* single quintuple layer of Ga2SeTe2 in the α-In2Se3 type with Te-Ga-Se-Ga-Te atomic sheets from the bottom, in a form with both metals fourfold, on its own relaxed lattice: PBEsol (remark: not checked against measurements; the gap closes away from the polar form, so it's sensitive to the k-mesh) total energy referenced to the polar state -40.98 meV per 5-atom cell
* In2Te3 monolayer (α-In2Se3 prototype), in a form with sixfold metals and the middle anion off-centre, on its own relaxed lattice: r²SCAN (remark: not checked against measurements) total energy referenced to the polar state 75.01 meV per 5-atom cell
* an α-In2Se3-type monolayer of In2SSe2 (S-In-Se-In-Se from the bottom), the polar form is the one with its fourfold metal below, lowest form kept from a search in a 3×1 cell, on the polar form's lattice, space group P1: r2SCAN+rVV10 (remark: not checked against measurements; only roughly relaxed, and may have returned to the polar or another known form) total energy referenced to the polar state -29.00 meV per 5-atom cell, magnitude of the potential step across it 0.10 V, height difference h between the uppermost and lowermost atomic planes 6.31 Å
* α-In2Se3-type monolayer Ga2S2Se (S-Ga-S-Ga-Se, bottom to top), top-tetrahedral reversed form strained to the lattice of the bottom-tetrahedral polar form: HSE06 on r2SCAN+rVV10 geometries (remark: not checked against measurements) total energy referenced to the polar state 31.00 meV per 5-atom cell, electrostatic potential step ΔV (upper minus lower vacuum) 1.769 V
* AlInS2Se monolayer of the α-In2Se3 structure type, stacked S-Al-Se-In-S upward from the bottom, the polar form is the one with its fourfold metal below, in a form with sixfold metals and the middle anion off-centre, on its own relaxed lattice: PBEsol (remark: not checked against measurements) total energy referenced to the polar state -111.25 meV per 5-atom cell
* Al2Te3 monolayer (α-In2Se3 prototype), AbCaB form, metals in octahedral sites and middle anion centred, fixed polar-phase cell: r²SCAN (remark: not checked against measurements) total energy referenced to the polar state 388.75 meV per 5-atom cell
* AlInSeTe2 monolayer of the α-In2Se3 structure type, stacked Te-Al-Se-In-Te upward from the bottom, AbBaC stacking (polar) at the polar form's lattice, energy zero at the polar form with the 4-fold metal below: PBEsol (remark: not checked against measurements; the gap closes away from the polar form, so it's sensitive to the k-mesh) total energy referenced to the polar state 13.08 meV per 5-atom cell
* α-In2Se3-type monolayer In2Se2Te (Se-In-Se-In-Te, bottom to top), AbBaC stacking (polar), lattice optimized for this stacking, energy zero at the polar form with the 4-fold metal below: LDA (remark: not checked against measurements; rough, as the gap is nearly or fully closed; the gap closes away from the polar form, so it's sensitive to the k-mesh) total energy referenced to the polar state 12.98 meV per 5-atom cell
* single quintuple layer of In2S2Se in the α-In2Se3 type with S-In-Se-In-S atomic sheets from the bottom, in a form that is polar, but stacked as AbBaC, on the polar form's lattice: LDA (remark: not checked against measurements) total energy referenced to the polar state 5.97 meV per 5-atom cell
* single quintuple layer of Ga2Se2Te in the α-In2Se3 type with Se-Ga-Te-Ga-Se atomic sheets from the bottom, in a form that is polar, but stacked as AbBaC, on the polar form's lattice: LDA (remark: not checked against measurements; rough, as the gap is nearly or fully closed; the gap closes away from the polar form, so it's sensitive to the k-mesh; the polar form is unstable) total energy referenced to the polar state 0.47 meV per 5-atom cell